Simulation summary

compound & space group & functional & mean atomic volume [Å³ per atom] \\
\hline
Ti4NbC4N & I4/m, No. 87 & r2SCAN & 10.2 \\